First-principles data

When B2Co2MnNi (Fmm2) is calculated with DFT-PBEsol, the volume is 9 Å³/atom.
When tetragonal SrLiSF (P4/nmm) is calculated with r2SCAN+SOC, the electron effective mass is 0.56 m_e.